Simulation summary

With r2SCAN+rVV10 with HSE06 band edges, we obtain for a film of hexagonal NbB2(10-11) on hexagonal InN(10-10) (remark: this method failed a lab check: a barrier's change between two metals on one substrate) a ΦBn of -0.75 eV and a ΦBp of 1.44 eV.
With r2SCAN+rVV10, we obtain for orthorhombic MgB4(100) covered by hexagonal WC(10-11) a shortest interatomic distance across the interface of 1.62 Å.
With HSE06 with r2SCAN's spin-orbit shift, we obtain for HfNBr/MoTe2 bilayer a calculated energy gap of MoTe2 of 1.367 eV and a calculated energy gap of HfNBr of 2.972 eV.
With r²SCAN, we obtain for crystalline Hf on amorphous Al2O3 with 4.5 O/nm² between them (remark: a learned potential made the glass; this method failed its lab check) a Φm,eff of 3.532 eV.
With r2SCAN+rVV10, we obtain for hexagonal TlInS2(0001) covered by hexagonal V2AlC(0001) a shortest interatomic distance across the interface of 2.64 Å and an interface dipole potential step ΔV of 1.05 eV.
Calculations on Ti5Ge3 on ZnSe(001) with r2SCAN with HSE06 band edges (remark: this method failed a lab check: a barrier's change between two contacts on one III–V crystal; this method failed a lab check: a barrier's change between two nitrides or other such compounds on Si or Ge) yield a ΦBn of 0.86 eV and a ΦBp of 1.43 eV.
With r2SCAN+rVV10 with HSE06 band edges, we obtain for an orthorhombic Na2S5(110)/orthorhombic BiInO3(100) junction a VBM of Na2S5 relative to BiInO3 of 0.97 eV.
With r²SCAN, we obtain for crystalline Ti3Rh on amorphous HfO2 with 7 O/nm² between them (remark: a learned potential made the glass) a workfunction of the detached gate metal of 4.376 eV and an unrelaxed work of separation of 4.003 J m-2.
Calculations on ReO3-type ScF3(110) covered by orthorhombic TiSi(001) with r2SCAN+rVV10 yield a shortest interatomic distance across the interface of 1.92 Å and an interface dipole potential step ΔV of -1.78 eV.
Calculations on a largely disordered HfOs electrode on amorphous HfO2 with r²SCAN (remark: a learned potential made the glass; this method failed its lab check) yield a Φm,eff of 3.876 eV.
Calculations on Hf4CuSi4 deposited on diamond(110) with r2SCAN with HSE06 band edges (remark: this method failed its lab check) yield a ΦBn of 4.26 eV and a ΦBp of 1.04 eV.
With r2SCAN with HSE06 band edges, we obtain for Pt3Co on amorphous ZrO2 (remark: a learned potential made the glass; doubtful) a ΦBp of 2.963 eV.